Calculated properties

Q: What does DFT (r2SCAN) give for CsBa2Bi2O7 [I4mm]?
A: The spin polarisation of the current, negative for the minority spin is 0.00 %, the lowest plasma frequency of any direction is 0.04 eV, the highest plasma frequency of any direction is 2.94 eV, the resistivity times mean free path is 64.6 10⁻¹⁶ Ω m², the resistivity times mean free path, along the best axis is 43.1 10⁻¹⁶ Ω m² and the root-mean-square Fermi velocity is 5.77 10⁵ m/s.

Q: What does DFT (r2SCAN) give for HfZr3O [P-1]?
A: The spin polarisation of the current, negative for the minority spin is 0.00 %, the lowest plasma frequency of any direction is 2.04 eV, the highest plasma frequency of any direction is 2.61 eV, the resistivity times mean free path is 28.4 10⁻¹⁶ Ω m², the resistivity times mean free path, along the best axis is 22.1 10⁻¹⁶ Ω m² and the resistivity times mean free path, along the worst axis is 33.7 10⁻¹⁶ Ω m².

Task: estimate the r2SCAN+rVV10 result for Nb₃Te₂ [I4/mmm, tetragonal].
Answer: spin polarisation of the current, negative for the minority spin 0.00 %, root-mean-square Fermi velocity 5.45 10⁵ m/s, lowest plasma frequency of any direction 1.53 eV, resistivity times mean free path 17.5 10⁻¹⁶ Ω m², resistivity times mean free path, along the best axis 12.4 10⁻¹⁶ Ω m² and resistivity times mean free path, along the worst axis 95.0 10⁻¹⁶ Ω m²

Task: estimate the DFT (r2SCAN) result for MgRhP [P-62m, hexagonal].
Answer: spin polarisation of the current, negative for the minority spin 0.00 %, lowest plasma frequency of any direction 1.61 eV, highest plasma frequency of any direction 7.09 eV, resistivity times mean free path 20.0 10⁻¹⁶ Ω m², resistivity times mean free path, along the best axis 7.7 10⁻¹⁶ Ω m² and resistivity times mean free path, along the worst axis 100.7 10⁻¹⁶ Ω m²

Q: What does r2SCAN+rVV10 give for As₃Se₄ [C2/m, monoclinic]?
A: The spin polarisation of the current, negative for the minority spin is 0.00 %, the root-mean-square Fermi velocity is 6.08 10⁵ m/s, the lowest plasma frequency of any direction is 1.64 eV, the resistivity times mean free path is 33.8 10⁻¹⁶ Ω m², the resistivity times mean free path, along the best axis is 20.7 10⁻¹⁶ Ω m² and the resistivity times mean free path, along the worst axis is 74.3 10⁻¹⁶ Ω m².

Task: estimate the DFT (r2SCAN) result for TaFeB [P-62m].
Answer: spin polarisation of the current, negative for the minority spin -4 %, lowest plasma frequency of any direction 1.79 eV, highest plasma frequency of any direction 3.14 eV, resistivity times mean free path 24.8 10⁻¹⁶ Ω m², resistivity times mean free path, along the best axis 14.9 10⁻¹⁶ Ω m² and resistivity times mean free path, along the worst axis 37.3 10⁻¹⁶ Ω m²

Task: estimate the DFT (r2SCAN) result for ScFeGe [P-62m, hexagonal].
Answer: spin polarisation of the current, negative for the minority spin 0.00 %, lowest plasma frequency of any direction 0.51 eV, highest plasma frequency of any direction 0.76 eV, resistivity times mean free path 159.6 10⁻¹⁶ Ω m², resistivity times mean free path, along the best axis 109.2 10⁻¹⁶ Ω m² and resistivity times mean free path, along the worst axis 207.6 10⁻¹⁶ Ω m²

Task: estimate the DFT (r2SCAN) result for orthorhombic CaNbO₃.
Answer: spin polarisation of the current, negative for the minority spin 0.00 %, lowest plasma frequency of any direction 3.88 eV, highest plasma frequency of any direction 4.23 eV, resistivity times mean free path 14.9 10⁻¹⁶ Ω m², resistivity times mean free path, along the best axis 13.6 10⁻¹⁶ Ω m² and resistivity times mean free path, along the worst axis 15.7 10⁻¹⁶ Ω m²

Task: estimate the DFT (r2SCAN) result for Ta3GeC2 [P63/mmc].
Answer: spin polarisation of the current, negative for the minority spin 0.00 %, lowest plasma frequency of any direction 4.60 eV, highest plasma frequency of any direction 4.84 eV, resistivity times mean free path 13.2 10⁻¹⁶ Ω m², resistivity times mean free path, along the best axis 12.4 10⁻¹⁶ Ω m² and resistivity times mean free path, along the worst axis 15.1 10⁻¹⁶ Ω m²

Q: What does DFT (r2SCAN) give for Sc2InS [R-3m]?
A: The spin polarisation of the current, negative for the minority spin is 0.00 %, the lowest plasma frequency of any direction is 3.02 eV, the highest plasma frequency of any direction is 3.99 eV, the resistivity times mean free path is 17.7 10⁻¹⁶ Ω m², the resistivity times mean free path, along the best axis is 15.8 10⁻¹⁶ Ω m² and the resistivity times mean free path, along the worst axis is 23.5 10⁻¹⁶ Ω m².

Task: estimate the DFT (r2SCAN) result for Y₂Ni₁₂As₇ [P-6, hexagonal].
Answer: spin polarisation of the current, negative for the minority spin 0.00 %, lowest plasma frequency of any direction 1.35 eV, highest plasma frequency of any direction 2.87 eV, resistivity times mean free path 27.6 10⁻¹⁶ Ω m², resistivity times mean free path, along the best axis 14.5 10⁻¹⁶ Ω m² and resistivity times mean free path, along the worst axis 50.1 10⁻¹⁶ Ω m²

Task: estimate the DFT (r2SCAN) result for Hf₃ZrN [Cm, monoclinic].
Answer: spin polarisation of the current, negative for the minority spin 0.00 %, lowest plasma frequency of any direction 1.03 eV, highest plasma frequency of any direction 1.94 eV, resistivity times mean free path 62.4 10⁻¹⁶ Ω m², resistivity times mean free path, along the best axis 37.9 10⁻¹⁶ Ω m² and resistivity times mean free path, along the worst axis 110.3 10⁻¹⁶ Ω m²

Task: estimate the DFT (r2SCAN) result for WC-type molybdenum mononitride.
Answer: spin polarisation of the current, negative for the minority spin 0.00 %, lowest plasma frequency of any direction 7.36 eV, highest plasma frequency of any direction 8.67 eV, resistivity times mean free path 5.5 10⁻¹⁶ Ω m², resistivity times mean free path, along the best axis 4.5 10⁻¹⁶ Ω m² and resistivity times mean free path, along the worst axis 6.1 10⁻¹⁶ Ω m²

Task: estimate the r2SCAN+rVV10 result for YNb₂O₆ [C2/m, monoclinic].
Answer: spin polarisation of the current, negative for the minority spin 0.00 %, root-mean-square Fermi velocity 2.56 10⁵ m/s, lowest plasma frequency of any direction 0.10 eV, resistivity times mean free path 61.1 10⁻¹⁶ Ω m², resistivity times mean free path, along the best axis 20.5 10⁻¹⁶ Ω m² and plasma frequency along a 0.14 eV

Q: What does DFT (r2SCAN) give for Mo₃S₃Br [R-3, rhombohedral]?
A: The spin polarisation of the current, negative for the minority spin is 0.00 %, the lowest plasma frequency of any direction is 1.43 eV, the highest plasma frequency of any direction is 1.57 eV, the resistivity times mean free path is 38.5 10⁻¹⁶ Ω m², the resistivity times mean free path, along the best axis is 36.8 10⁻¹⁶ Ω m² and the resistivity times mean free path, along the worst axis is 42.6 10⁻¹⁶ Ω m².

Q: What does DFT (r2SCAN) give for Nb₂Ge [Pnma, orthorhombic]?
A: The spin polarisation of the current, negative for the minority spin is 0.00 %, the lowest plasma frequency of any direction is 2.77 eV, the highest plasma frequency of any direction is 3.56 eV, the resistivity times mean free path is 21.6 10⁻¹⁶ Ω m², the resistivity times mean free path, along the best axis is 18.2 10⁻¹⁶ Ω m² and the resistivity times mean free path, along the worst axis is 27.9 10⁻¹⁶ Ω m².

Q: What does r2SCAN+rVV10 give for NdMo6S8 [R-3]?
A: The spin polarisation of the current, negative for the minority spin is 0.00 %, the root-mean-square Fermi velocity is 2.03 10⁵ m/s, the lowest plasma frequency of any direction is 1.13 eV, the resistivity times mean free path is 46.5 10⁻¹⁶ Ω m², the resistivity times mean free path, along the best axis is 24.5 10⁻¹⁶ Ω m² and the resistivity times mean free path, along the worst axis is 84.6 10⁻¹⁶ Ω m².

Q: What does r2SCAN+rVV10 give for niobium triselenide (NbSe₃) [P2₁/m, monoclinic]?
A: The spin polarisation of the current, negative for the minority spin is 0.00 %, the root-mean-square Fermi velocity is 3.92 10⁵ m/s, the lowest plasma frequency of any direction is 0.48 eV, the resistivity times mean free path is 64.4 10⁻¹⁶ Ω m², the resistivity times mean free path, along the best axis is 24.5 10⁻¹⁶ Ω m² and the resistivity times mean free path, along the worst axis is 731.1 10⁻¹⁶ Ω m².

Task: estimate the r2SCAN+rVV10 result for LiZr2S4 [Fd-3m].
Answer: spin polarisation of the current, negative for the minority spin 0.00 %, root-mean-square Fermi velocity 3.14 10⁵ m/s, lowest plasma frequency of any direction 2.61 eV, resistivity times mean free path 24.3 10⁻¹⁶ Ω m², resistivity times mean free path, along the best axis 24.3 10⁻¹⁶ Ω m² and resistivity times mean free path, along the worst axis 24.3 10⁻¹⁶ Ω m²

Q: What does r2SCAN+rVV10 give for ZrCoGe₂ [Cmcm, orthorhombic]?
A: The spin polarisation of the current, negative for the minority spin is 0.00 %, the root-mean-square Fermi velocity is 4.60 10⁵ m/s, the lowest plasma frequency of any direction is 2.61 eV, the resistivity times mean free path is 15.0 10⁻¹⁶ Ω m², the resistivity times mean free path, along the best axis is 9.9 10⁻¹⁶ Ω m² and the resistivity times mean free path, along the worst axis is 32.2 10⁻¹⁶ Ω m².

Task: estimate the DFT (r2SCAN) result for Sr₂TaNb₄O₉ [P4/mmm, tetragonal].
Answer: spin polarisation of the current, negative for the minority spin 0.00 %, lowest plasma frequency of any direction 0.91 eV, highest plasma frequency of any direction 3.66 eV, resistivity times mean free path 31.4 10⁻¹⁶ Ω m², resistivity times mean free path, along the best axis 21.7 10⁻¹⁶ Ω m² and resistivity times mean free path, along the worst axis 287.7 10⁻¹⁶ Ω m²

Q: What does DFT (r2SCAN) give for Sr3ReN4 [Fmm2]?
A: The spin polarisation of the current, negative for the minority spin is 0.00 %, the lowest plasma frequency of any direction is 2.16 eV, the highest plasma frequency of any direction is 3.15 eV, the resistivity times mean free path is 25.1 10⁻¹⁶ Ω m², the resistivity times mean free path, along the best axis is 18.3 10⁻¹⁶ Ω m² and the resistivity times mean free path, along the worst axis is 31.2 10⁻¹⁶ Ω m².

Q: What does DFT (r2SCAN) give for Ti₈C₂N₃ [C2/m, monoclinic]?
A: The spin polarisation of the current, negative for the minority spin is 0.00 %, the lowest plasma frequency of any direction is 2.35 eV, the highest plasma frequency of any direction is 3.32 eV, the resistivity times mean free path is 17.0 10⁻¹⁶ Ω m², the resistivity times mean free path, along the best axis is 13.6 10⁻¹⁶ Ω m² and the resistivity times mean free path, along the worst axis is 22.7 10⁻¹⁶ Ω m².

Q: What does r2SCAN+D4 give for IrBi₃ [Pnma, orthorhombic]?
A: The spin polarisation of the current, negative for the minority spin is 0.00 %, the root-mean-square Fermi velocity is 3.94 10⁵ m/s, the lowest plasma frequency of any direction is 2.25 eV, the highest plasma frequency is 3.57 eV, the resistivity times mean free path is 25.8 10⁻¹⁶ Ω m² and the resistivity times mean free path, along the best axis is 17.1 10⁻¹⁶ Ω m².

Q: What does DFT (r2SCAN) give for Y₂RuGe₂ [C2/m, monoclinic]?
A: The spin polarisation of the current, negative for the minority spin is 29 %, the lowest plasma frequency of any direction is 1.65 eV, the highest plasma frequency of any direction is 2.24 eV, the resistivity times mean free path is 35.1 10⁻¹⁶ Ω m², the resistivity times mean free path, along the best axis is 27.0 10⁻¹⁶ Ω m² and the resistivity times mean free path, along the worst axis is 49.0 10⁻¹⁶ Ω m².

Task: estimate the DFT (r2SCAN) result for Y₃SnN [Pm-3m, cubic].
Answer: spin polarisation of the current, negative for the minority spin 0.00 %, lowest plasma frequency of any direction 4.17 eV, highest plasma frequency of any direction 4.17 eV, resistivity times mean free path 14.9 10⁻¹⁶ Ω m², resistivity times mean free path, along the best axis 14.9 10⁻¹⁶ Ω m² and resistivity times mean free path, along the worst axis 14.9 10⁻¹⁶ Ω m²

Task: estimate the DFT (r2SCAN) result for SrMgIn₃ [I-4m2, tetragonal].
Answer: spin polarisation of the current, negative for the minority spin 0.00 %, lowest plasma frequency of any direction 3.11 eV, highest plasma frequency of any direction 4.75 eV, resistivity times mean free path 25.5 10⁻¹⁶ Ω m², resistivity times mean free path, along the best axis 20.9 10⁻¹⁶ Ω m² and resistivity times mean free path, along the worst axis 45.4 10⁻¹⁶ Ω m²

Task: estimate the DFT (r2SCAN) result for Sc₄PtAl [F-43m, cubic].
Answer: spin polarisation of the current, negative for the minority spin 12 %, lowest plasma frequency of any direction 1.30 eV, highest plasma frequency of any direction 1.30 eV, resistivity times mean free path 42.8 10⁻¹⁶ Ω m², resistivity times mean free path, along the best axis 42.8 10⁻¹⁶ Ω m² and resistivity times mean free path, along the worst axis 42.8 10⁻¹⁶ Ω m²

Task: estimate the DFT (r2SCAN) result for CsCl-type ZrPt.
Answer: spin polarisation of the current, negative for the minority spin 0.00 %, lowest plasma frequency of any direction 6.93 eV, highest plasma frequency of any direction 6.93 eV, resistivity times mean free path 6.4 10⁻¹⁶ Ω m², resistivity times mean free path, along the best axis 6.4 10⁻¹⁶ Ω m² and resistivity times mean free path, along the worst axis 6.4 10⁻¹⁶ Ω m²

Task: estimate the DFT (r2SCAN) result for BaSbAs [P21/m].
Answer: spin polarisation of the current, negative for the minority spin 0.00 %, lowest plasma frequency of any direction 0.89 eV, highest plasma frequency of any direction 4.05 eV, resistivity times mean free path 40.8 10⁻¹⁶ Ω m², resistivity times mean free path, along the best axis 23.9 10⁻¹⁶ Ω m² and resistivity times mean free path, along the worst axis 205.1 10⁻¹⁶ Ω m²

Q: What does DFT (r2SCAN) give for Hf₃NbC₄ [Pm-3m, cubic]?
A: The spin polarisation of the current, negative for the minority spin is 0.00 %, the lowest plasma frequency of any direction is 5.14 eV, the highest plasma frequency of any direction is 5.14 eV, the resistivity times mean free path is 15.0 10⁻¹⁶ Ω m², the resistivity times mean free path, along the best axis is 15.0 10⁻¹⁶ Ω m² and the resistivity times mean free path, along the worst axis is 15.0 10⁻¹⁶ Ω m².

Q: What does DFT (r2SCAN) give for ScZrPt₆ [P6₃/mmc, hexagonal]?
A: The spin polarisation of the current, negative for the minority spin is 0.00 %, the lowest plasma frequency of any direction is 3.52 eV, the highest plasma frequency of any direction is 3.75 eV, the resistivity times mean free path is 15.8 10⁻¹⁶ Ω m², the resistivity times mean free path, along the best axis is 15.0 10⁻¹⁶ Ω m² and the resistivity times mean free path, along the worst axis is 16.2 10⁻¹⁶ Ω m².